Calculated properties

| Formula | Functional | Remark | log10 of the upper-bound first-order rate constant (s⁻¹) in the high-pressure limit at 200 °C | log10 of the upper-bound first-order rate constant (s⁻¹) in the high-pressure limit at 300 °C | log10 of the upper-bound first-order rate constant (s⁻¹) in the high-pressure limit at 400 °C |
|---|---|---|---|---|---|
| gas-phase reaction SnCl2(NMe2)2 → SnCl2(NMe2) + NMe2 | a collision-limit estimate on CCSD(T)//PBE0-D3(BJ) | not checked against measurements | -4.1 | 0.3 | 3.3 |